Computed values

| Compound | Symmetry | experimental value | Method | Remark | Formation energy [eV/atom] |
|---|---|---|---|---|---|
| Hg2SnSiAs4 | I-42m, #121 | - | TM | - | 0.08 |
| manganese platinum oxide MnPtO4 | P-1, #2 | - | rVV10 | - | -1.17 |
| lead selenide PbSe | P6_3mc, #186 | PbSe (Fm-3m): formation enthalpy = -100.3 kJ/mol (single crystal, from cell data at 490-600 K, recalculated to 298.15 K, electrochemical cell) | r2SCAN+rVV10 | - | -0.45 |
| BaMgCu intermetallic | P4/nmm, #129 | - | PBEsol | - | -0.01 |
| ordered MgS0.75Te0.25 | Cm, #8 | - | r2SCAN | - | -1.47 |
| SnZnTe2 | R3m | - | HSE06 | doubtful: it includes the strain energy of another functional's geometry | -0.32 |
| In4GaN4Sb | R3m, #160 | - | SevenNet-l3i5 (machine-learned potential) | - | 0.08 |
| cadmium tin bromide CdSnBr6 | R-3, #148 | - | r2SCAN | - | -0.93 |
| HfZrCN | P4/mmm | - | RPA@r2SCAN | - | -1.47 |
| In6P4AsSb | P3m1, #156 | - | LDA | doubtful: it includes the strain energy of another functional's geometry | -0.16 |
| TaNiCo intermetallic | P6_3/mmc, #194 | - | HSE06 | doubtful: a missing or small moment may come from starting with too little spin, or none | 0.06 |
| Li6AgAuO2 | P-6m2 | - | PBEsol | - | -0.98 |
| ordered Sn0.25Ge0.75C2 | P3m1, #156 | - | LDA | doubtful: it includes the strain energy of another functional's geometry | 1.02 |
| Ba3BPO3 | P63/mmc | - | MACE-MPA-0 (machine-learned potential) | - | -2.34 |
| Ga2B4As3Sb3 | P3m1, #156 | - | HSE06 | - | 0.07 |
| zinc tin selenide Zn2SnSe4 | I-4, #82 | - | r2SCAN | - | -0.65 |
| cadmium mercury copper sulfide Cd2HgCu2S5 | R3m, #160 | - | MACE-MPA-0 (machine-learned potential) | - | -0.28 |
| CuAlSn2O6 | R3 | - | vdW-DF-cx | doubtful: it includes the strain energy of another functional's geometry | -1.77 |
| SrLaCuGa intermetallic | F-43m, #216 | - | PET-MAD-S 1.6 (machine-learned potential) | - | -0.28 |
| Mg2GaPN4 | Pmn2_1, #31 | - | PET-MAD-S 1.6 (machine-learned potential) | - | -1.00 |
| magnesium zinc mercury oxide Mg2Zn3HgO6 | C2, #5 | - | PBEsol | - | -1.58 |
| InGa | Fd-3m | - | TPSS | - | 0.05 |
| Zr2N2O | C2/m, #12 | - | LDA | doubtful: it includes the strain energy of another functional's geometry | -2.42 |
| Sc3TiRh2 intermetallic | P4mm, #99 | - | PET-OMat-S (machine-learned potential) | - | -0.57 |
| barium platinum selenide Ba2PtSe | P4/mmm, #123 | - | r2SCAN | - | -1.56 |
| TiWPtAl5 | Pmm2 | - | mBEEF | doubtful: it includes the strain energy of another functional's geometry | -0.47 |
| Sr2AuO2Br | R-3m | - | AM05 | doubtful: it includes the strain energy of another functional's geometry | -2.00 |
| ordered Si0.5Ge0.5 | P-4m2, #115 | - | PET-OMAD-S (machine-learned potential) | - | 0.01 |
| Ga2Al2PAs3 | Amm2, #38 | - | PET-OMat-S (machine-learned potential) | - | -0.43 |
| LaTiPt2Zn | I-4m2 | - | LDA | doubtful: it includes the strain energy of another functional's geometry | -0.81 |
| Hf3Se2Te4 | P-3m1, #164 | - | rVV10 | - | -0.92 |
| Pb3GeSi6 | R3m | - | SCAN+rVV10 | doubtful: it includes the strain energy of another functional's geometry | 0.33 |